Computed values

Calculations on Ca2MgPdHg [Imm2, #44] with GGA-PBEsol yield a volume of 24.3 Å³ per atom.